Formula & System & Functional & Result \\
\hline
CO adsorbed on the hydroxylated (0001) surface of α-Al2O3 carrying 5.1 terminal and 5.1 bridging OH per nm² & 0.73 intact molecules per nm² & r2SCAN+rVV10 & closest nonbonded contact between adsorbate C and surface H 1.94 Å; maximum change in C–O bond length upon adsorption 0.000 Å \\
Pt(MeCp)Me3 adsorbed on Si(100)-(2×1), with one NH2 and one H on each dimer, and every NH2 on the same side of the row & coverage 0.85 per nm², intact & r2SCAN+rVV10 & closest nonbonded contact between adsorbate C and surface H 2.60 Å; maximum change in Pt–C bond length upon adsorption 0.020 Å \\